Simulation summary

Mg<sub>2</sub>AsP<sub>7</sub> in P1, No. 1, -1% isotropic strain within the (001) plane / r2SCAN / volume: 19.9 Å³ per atom